Calculated properties

PET-OMAD-S (machine-learned potential) gives rhombohedral lithium osmium oxide (LiOsO₃) (space group R3̄c, no. 167) a volume of 9.7 Å³/atom.

DFT (PBE) predicts that monoclinic HfNbSi₂O₈ (space group P2, no. 3) (uniaxial strain ε = -3.6% along [100]) has a lattice constant a of 5.076 Å, a lattice constant b of 5.414 Å, a lattice constant c of 5.309 Å, a density of 5.795 g/cm³, a mean distance to the nearest neighbour of 1.841 Å and a shortest distance from Hf to its first shell of neighbours of 2.056 Å.

DFT (PBE) predicts that spinel CdY2Se4 (space group Fd-3m) has an elastic constant C44 of 22.99 GPa, a Poisson's ratio (Hill average) of 0.344, a longitudinal speed of sound in a polycrystal of 3.932 km/s, a transverse speed of sound in a polycrystal of 1.915 km/s and an elastic Debye temperature of 207.7 K.

PET-MAD-S 1.6 (machine-learned potential) gives orthorhombic Zr₂SiAs (space group Pmn2₁, no. 31) a volume of 18.5 Å³/atom.

HSE03 predicts that a two-dimensional (2D) nanosheet of InBCO (remark: doubtful) has an electron affinity of 6.36 eV.

PBE+D3 gives hexagonal LiAlPI (space group P6₃mc, no. 186) (biaxially strained by +1% in the (0001) plane) a calculated band gap of 0.00 eV.

DFT (PBE) predicts that TbMn6P4 (space group P-6m2) has a lattice constant a of 6.852 Å and a lattice constant c of 3.420 Å.

revTPSS predicts that tetragonal intermetallic MnCoPt₃Pd₃ (space group P4̄m2, no. 115) has a density of states within about 0.2 eV of the Fermi level of 0.989 states/eV per atom, a spin polarisation near the Fermi level of -10.17 % and a largest spin moment on one atom of 3.841 μB.